Computed values

Compound & Symmetry & System & Theory & Remark & Yttrium 3d initial-state core-level shift (CLS) in binding energy with respect to the pristine crystal, for the one atom with the lower value among 2 inequivalent types 2.9 Å from the center of the defect [eV] & Initial-state Y 3d core-level shift (CLS, binding-energy scale) from pristine bulk for one atom in the shell 2.9 Å from the defect center, higher in value of the shell's 2 site classes [eV] & ΔE$_{B}$(Y 3d) w.r.t. perfect bulk (initial-state approx., 1 atom, 3.1 Å from defect center) [eV] & ΔE$_{B}$(Y 3d) w.r.t. perfect bulk (initial-state approx., 1 atom, 3.6 Å from defect center) [eV] & ΔE$_{B}$(Y 3d) w.r.t. perfect bulk (initial-state approx., 1 atom, 3.8 Å from defect center) [eV] & ΔE$_{B}$(Y 3d) w.r.t. perfect bulk (initial-state approx., 1 atom, 4.9 Å from defect center) [eV] \\
\hline
cubic Y2O3 & Ia-3 & Ge on Y's site next to N on O's site, charge 0, on the Y site with 6 O at 2.25 to 2.33 Å & r2SCAN meta-GGA & such values missed their lab check, which had only other elements & -0.22 & -0.10 & 0.10 & -0.12 & -0.11 & 0.41 \\